Computed values

Q: What does r2SCAN meta-GGA give for Cr3Cu7 [#12] (remark: not the ground state)?
A: The ⟨d_NN⟩ (Cu site, 12-fold coordination) is 2.613 angstrom.

Task: estimate the r2SCAN meta-GGA result for Mo5Cu [#12].
Answer: ⟨d_NN⟩ (Cu site, 12-fold coordination) 2.749 angstrom

Task: estimate the DFT (PBEsol) result for CrCu5 [#8].
Answer: ⟨d_NN⟩ (Cu site, 12-fold coordination) 2.544 angstrom

Q: What does r2SCAN meta-GGA give for TiMo3W2PtCu [#6]?
A: The ⟨d_NN⟩ (Cu site, 12-fold coordination) is 2.766 angstrom.